Calculated properties

Formula, Symmetry, Functional, Energy above the lowest-energy combination of other phases [meV/atom]
monoclinic In3ICl2, #12, r2SCAN+rVV10, 15
monoclinic Li3PS4, #8, r2SCAN, 26